Simulation summary

PBE run on Nb2 O5 (P2/m) (remark: doubtful: it includes the strain energy of another functional's geometry) finished: energy relative to the Cmmm phase = -0.61 meV/atom
RPBE run on As2 Ni2 Sr1 (I4/mmm), +1% equibiaxial strain in (001) finished: electronic DOS in a window of about ±0.2 eV centered on the Fermi energy = 0.679 states/eV per atom, energy difference ΔE with respect to the unstrained lattice = 1.161 meV/atom, mean in-plane normal stress in the tension-positive convention = 0.976 GPa
PBE run on zinc-blende Si0.5Ge0.5, +1.6% equibiaxial strain in (110) finished: energy difference ΔE with respect to the unstrained lattice = 5.942 meV/atom, mean in-plane normal stress in the tension-positive convention = 2.647 GPa
RPBE run on Co1 Ir1 Mo6 (Pm-3) finished: magnetic moment per atom = 0.24 μB/atom
revPBE+D3(BJ) run on hcp Cd, (10-10) biaxial strain, ε∥ = -4.5%, ε⊥ = 0 (remark: doubtful) finished: mean Fermi velocity ⟨vF⟩ = 13.54 10⁵ m/s
PET-OMat-S (machine-learned potential) run on ordered Ge0.5Si2.5N4 (Pm), uniaxial strain ∥ [010]: -1% finished: mean atomic volume = 10.9 Å³/atom
optB88-vdW run on Ca1 Cl1 F1 (P4/nmm) (remark: doubtful) finished: directional harmonic mean hole mass ⟨1/mh*⟩⁻¹ = 1.528 m_e
PBEsol run on As1 Ga3 P1 Sb1 (Imm2), uniaxial strain ∥ [001]: -1.2% finished: computed Eg^dir = 0.293 eV